First-principles data

compound	space group	case	functional	remark	result
rutile-phase TiO2 containing 1 Al in place of Ti and 1 F in place of O per 8 formula units	-	lowest-energy configuration found, (110) film epitaxially strained to MoO2, space group P1, axes of the ideal rutile cell with a ≤ b	LDA	not checked against measurements; the cell is polar, so this may be a frozen ferroelectric's response; undoped rutile TiO2 comes out much too soft; includes local shifts around the defects	ionic polarisation (point-charge model, formal valences) 10.3 μC cm⁻²
Gd,Si-codoped polar orthorhombic (Pca2_1) HfO2 with Gd on 6.25% and Si on 3.12% of the cation sites and compensating vacancies on 1.56% of the O sites	-	zero external stress, random alloy modelled by one Hf29Gd2SiO63 SQS	r2SCAN+rVV10	-	volume per cation 33.52 Å3; d_polar, anion average, referenced to fluorite sites 0.253 Å
Pd	Fm-3m	O_i diffusion, exposed to H2O and H2 at 1 bar each, extrapolated from infinite dilution, ignoring compound formation	RPBE + harmonic transition-state theory on rescaled r2SCAN geometries and vibrations	the same calculation in r2SCAN missed its lab check on diffusivities; run without spin, though r2SCAN would give the crystal moments	log₁₀ of the permeability Φ (atoms m⁻¹ s⁻¹) at 100 °C -31.1; log₁₀ of the permeability Φ (atoms m⁻¹ s⁻¹) at 400 °C -8.0; log₁₀ of the permeability Φ (atoms m⁻¹ s⁻¹) at 800 °C 2.8
Si–O bond rupture in Si(OH)3-OH on reaction with H3PO4 in aqueous medium	-	associative pathway, 3 additional explicit waters, etchant concentration 1 mol/L	PBE0-D3(BJ)/SMD//B3LYP-D4	this method missed its lab check	ΔG_RC relative to isolated reactants (T = 25 °C) 6.2 kJ/mol; Gibbs free energy of the first transition state (Si-O bond formation) relative to the separated reactants at 25 °C 51.8 kJ/mol; Gibbs free energy of the first intermediate (adduct) relative to the separated reactants at 25 °C 46.6 kJ/mol; G(TS2) − G(separated reactants) for H transfer at 25 °C 56.8 kJ/mol; relative free energy at 25 °C of the adduct formed as the second intermediate, with the sum of the isolated reactants set to zero 44.2 kJ/mol; free energy of the third transition state (Si-O bond breaking) with respect to the isolated reactants at 25 °C 48.0 kJ/mol
TiN(100) (clean surface)	-	reaction [C5H9O2]* + Ru(EtCp)2 → EtCp* + [C5H9O2]Ru(EtCp)* (Ru(EtCp)2 = bis(ethylcyclopentadienyl)ruthenium) at a full inhibitor layer of pivalic acid (bound by tBuCOOH → C5H9O2* + ½ H2; 3.9 per nm²), 1.78 nm² supercell	rev-vdW-DF2//r2SCAN+rVV10	not checked against measurements; from a constrained structure, not a true saddle; the reference layer relaxed to a lower form	saddle-point energy relative to the isolated reactants 10.03 eV
beta-Si3N4	-	Sb substitutional on N, 3-coordinate N site, mean N–Si bond length 1.74 Å, spin-only moments 1 μB (charge +1) and 0 μB (charge 0)	HISS	it has rearranged away from the named sites; one charge is never the lowest (negative U); such values missed their lab check	Franck–Condon shift d_FC in charge state +1, from the geometry of charge state 0 1.24 eV; Huang–Rhys factor S for relaxation in charge state +1 from the geometry of charge state 0 24; 1D effective phonon energy ħΩ, charge +1, +1/0 CCD 46 meV; Franck–Condon shift d_FC in charge state 0, from the geometry of charge state +1 1.39 eV; Huang–Rhys factor S for relaxation in charge state 0 from the geometry of charge state +1 27; 1D effective phonon energy ħΩ, charge 0, +1/0 CCD 47 meV
aqueous-phase Si–O bond scission by HF + H3O⁺ in the SiO2 model cluster Si(OSiH3)F2-OSiH3	-	3 additional explicit water molecules, 1 M preassociated etchant, associative pathway	LC-ωPBE-D3(BJ)/SMD//B3LYP-D4	this method missed its lab check	ΔG_RC relative to isolated reactants (T = 25 °C) 35.7 kJ/mol; Gibbs free energy of the first transition state (Si-F bond formation and H transfer) relative to the separated reactants at 25 °C 53.2 kJ/mol; Gibbs free energy of the first intermediate (adduct) relative to the separated reactants at 25 °C 46.9 kJ/mol; G(TS2) − G(separated reactants) for H transfer at 25 °C 47.6 kJ/mol; relative free energy at 25 °C of the adduct formed as the second intermediate, with the sum of the isolated reactants set to zero 47.4 kJ/mol; free energy of the third transition state (Si-O bond breaking) with respect to the isolated reactants at 25 °C 53.2 kJ/mol
Ru(0001), with a quarter layer of O in hcp hollows (2×2)	-	N atom (bonded to 2 C and Mo; N-C 1.46 Å, N-Mo 1.96 Å) of intact adsorbed Mo(NMe2)4, coverage 0.99 per nm²	RPBE ΔSCF on r2SCAN+rVV10 geometries	not checked against measurements; partly dissociated, with a bond stretched by over 18%	core-level N 1s binding-energy shift (relative to N bonded to 2 C and Mo in gaseous Mo(NMe2)4, after adding the adsorbate-free surface's work function) 0.14 eV
amorphous indium-zinc oxide (1:3 In:Zn)	-	In atom (bonded to 5 O; to 6 O without the defect; 2.67 Å from the defect) at an O vacancy (charge +2; the missing O was bonded to 3 In and 1 Zn; nearest metals Zn at 1.7 Å, In at 2.6 Å, In at 2.7 Å, In at 2.8 Å and Zn at 3.2 Å)	r²SCAN	not checked against measurements; a learned potential made the glass; includes a lasting rearrangement of the glass; without the cell's charged background, about 0.2 eV higher per unit of positive charge; with the core hole its sign may differ	In 1s BE shift (initial state only) vs. mean In BE of the defect-free film 0.17 eV; initial-state indium 1s core-electron binding energy minus that of the same atom without the defect 0.06 eV
the reaction PF2* → PF* + F* on Ni-terminated δ-Ni2Si(100) (axes b < a < c)	-	-	harmonic transition-state theory on r2SCAN+rVV10//rev-vdW-DF2	the same calculation in rev-vdW-DF2 missed its lab check on barriers	log₁₀ of the forward rate constant k_f (s⁻¹) at 200 °C 1.6; log₁₀ of the forward rate constant k_f (s⁻¹) at 300 °C 3.5; log₁₀ of the forward rate constant k_f (s⁻¹) at 400 °C 4.9; log10 k_b (s⁻¹ per site, unit coverages) at 300 °C 1.7
electron-impact dissociative attachment of InBr2I gas forming InBrI and Br⁻	-	-	B2GP-PLYP-D3(BJ)//ωB97X-D3(BJ)	not checked against measurements	thermochemical reaction threshold ΔE(0 K) -0.14 eV
wurtzite CoO(0001) with 5.7 bridging OH per nm² (a model of cobalt's native oxide)	-	tricarbonyl(trimethylenemethane)ruthenium adsorbed, 1.40 nm² cell	HSE06-D3(BJ)//r2SCAN+rVV10	not checked against measurements	ΔE_ads for the molecularly adsorbed state (negative = stable) -0.67 eV
a shorted capacitor of wurtzite AlN (0001) between Al(111) electrodes	-	6 cation planes thick, fcc Al strained to fit the film, abrupt single-domain model	TASK on r2SCAN+rVV10 geometries	not checked against measurements; the film is so thin that its interfaces distort its middle; an electrode reconstructed	E_z in the film (+z along the out-of-plane polarization) 1.2 MV/cm
CaTiO3 perovskite containing 1 calcium vacancy and 1 oxygen vacancy per 8 formula units	-	most stable configuration found, fully relaxed, P1 symmetry, pseudocubic a ≤ b ≤ c	GGA-PBEsol	not checked against measurements; functionals give different space groups; includes local shifts around the defects	average Ti polar off-centering along a 0.036 Å; average polar displacement of Ti along b 0.113 Å; c component of the average Ti polar displacement 0.001 Å
CHC(C)OH adsorbate on Cu(111)	-	-	r2SCAN+rVV10//rev-vdW-DF2	the same calculation in rev-vdW-DF2 missed its lab check	ΔE_form with CH4, H2O and H2 gases as the energy reference 6.22 eV
CN_ad → C_ad + N_ad on the (0001) surface of Co	-	-	rev-vdW-DF2	this method missed its lab check	activation energy from the adsorbed reactant 1.84 eV
As2Se3	C2/m	Al on As's site, on the 4i site with 6 Se neighbours at a mean 2.68 Å	HSE	this charge state isn't settled	Al–Se nearest-neighbour bond length for charge 0 2.50 Å; distance of the Al atom from the lattice site, charge 0 0.10 Å; Al–Se nearest-neighbour bond length for charge -2 2.49 Å; distance of the Al atom from the lattice site, charge -2 0.21 Å
gaseous 4-MeC6H4NH2	-	name: 4-methylaniline	ωB97M-V//ωB97X-D3(BJ)	-	C 2p contribution to the hole orbital after ionisation without geometry relaxation 70 %; N 2p contribution to the hole orbital after ionisation without geometry relaxation 25 %; rms radius of the orbital vacated by ionization without geometry relaxation 2.1 Å
ligand redistribution MoO2Br2(g) + Si2H6(g) → MoH(O)2Br(g) + SiH3SiH2Br(g)	-	-	transition-state theory with Eckart tunneling on ωB97M-V//ωB97X-D3(BJ)	not checked against measurements	log10 of the per-collision reaction probability at 100 °C in the high-pressure limit -20.6; log10 of the per-collision reaction probability at 200 °C in the high-pressure limit -17.3; log10 of the per-collision reaction probability at 300 °C in the high-pressure limit -15.2; log10 of the per-collision reaction probability at 400 °C in the high-pressure limit -13.7
ZrF4 (β polymorph), (-111) surface	-	ligand transfer F* + Sn(acac)2 → acac* + SnF(acac), which hands acac to a top Zr atom (originally bonded to 6 F), 1.80 nm² surface cell	r2SCAN+rVV10	-	length of the O–Zr bond formed in the reaction, in the product geometry 2.07 Å
the gas-phase dissociation (CF3)2CHOH → CF3CHCF3 + OH	-	parent molecule: hexafluoroisopropanol	r2SCAN-D4//ωB97X-D3(BJ)	not checked against measurements	BDE(0 K) 3.78 eV
amorphous ZrO2 network	-	one He atom, most stable site in a single supercell, center 2.2 Å from the nearest unperturbed host atom, shortest guest–host distance d(He–O) = 2.33 Å	r2SCAN on r2SCAN+rVV10 geometries	not checked against measurements; a learned potential made the glass	solution energy E_sol (gas-phase reference, negative = bound) 0.40 eV
H-precovered 4H-SiC(0001) surface with bilayer steps, bare only where the reaction needs open sites	-	reaction SiHCl3(g) → SiCl3* + H* (dissociative adsorption; SiCl3 goes to the C atom and H to the Si atom) at an atom of a step's edge and the lower terrace's nearest (bare C and bare Si), 2.62 nm² surface cell	rev-vdW-DF2//r2SCAN+rVV10	not checked against measurements	reactant adsorption energy (negative if bound) -0.40 eV; energy of the product relative to the separated reactants -2.59 eV
α-cristobalite SiO2(101) with 4.9 single silanols per nm²	-	reaction O-H* + MoCl5 → O-MoCl4* + HCl (first ligand exchange), 1.63 nm² cell	transition-state theory on r2SCAN+rVV10	this method missed its lab check on barriers	log10 of the number of barrier crossings per second per free site from the gas at 1 Torr, 100 °C 4.4; log10 of the number of barrier crossings per second per free site from the gas at 1 Torr, 200 °C 3.2; log10 of the number of barrier crossings per second per free site from the gas at 1 Torr, 300 °C 2.5; log10 of the number of barrier crossings per second per free site from the gas at 1 Torr, 400 °C 2.0; log10(k/s⁻¹) from the adsorbed state at 100 °C 5.4; log10(k/s⁻¹) from the adsorbed state at 200 °C 6.7